First-principles data

## chalcopyrite silver gallium telluride, -1.5% uniaxial deformation along [110]
DFT-PBEsol results
remark: without LO-TO splitting
highest phonon wavenumber at q = 0 (without LO–TO splitting): 202 cm⁻¹

## Sr2SnF8 (C2/m)
DFT (r2SCAN) results
E_f: -3.58 eV/atom